First-principles data

crystal & symmetry & theory & remark & E_rel (reference: I-4 ordering, 100% unlike pairs) [meV/atom] \\
\hline
Rb2CdGeSe4 & C2, #5 & HSE & - & 45.78 \\
KGaSiS4 & C2, #5 & optB88-vdW & doubtful: it includes the strain energy of another functional's geometry & 35.87 \\